DFT results

Crystal	System	Functional	Remark	Result
normal As–As bond plus 2 extra H atoms near the interface of Al2O3 with As-terminated In0.5Ga0.5As(001)	depth 1.2 Å in In0.5Ga0.5As from interface 2, between its lower As-terminated (001) face and Al2O3	HISS	one site in one model; includes a wider rearrangement of the stack; not checked against measurements	binding energy of 2 H relative to free atoms (positive = bound), in charge state +1 before and after 4.84 eV
Si vacancy with added 2 H near the interface of SiO2 on the polar faces of 4H-SiC	0.7 Å deep in 4H-SiC, interface 1, Si-face (0001) 4H-SiC/SiO2	HISS	one site in one model; the defect moves or rebonds away from this site; includes a wider rearrangement of the stack; not checked against measurements	binding energy (positive if bound) relative to 2 free H atoms (Fermi level at mid-gap of 4H-SiC) 6.99 eV
an O vacancy with added 2 H near the interface of Al2O3 on GaN(0001)	2.7 Å into the amorphous Al2O3 from interface 1, the Ga face, (0001), of GaN against Al2O3	HSE	one site in one model; includes a wider rearrangement of the stack; a lower structure may be missing; the passivant doesn't stay bonded at the defect; not checked against measurements	Eb relative to 2 isolated H atoms (Eb > 0 if bound), EF at the valence band maximum of GaN 5.90 eV
V_Si + 2 H near the SiO2/Si(001) interface (model 2)	2.7 Å from interface 1 on the Si side	HISS	one site in one model; includes a wider rearrangement of the stack; not checked against measurements	binding energy of 2 H relative to free atoms (positive = bound), in charge state 0 before and after 6.32 eV; dissociation energy into 2 free H atoms, Fermi level at the VBM of Si 5.92 eV; energy gained on binding 2 isolated hydrogen atoms, Fermi level at mid-gap of Si 6.32 eV; binding energy relative to 2 free H atoms (positive if bound), Fermi level at the CBM of Si 5.71 eV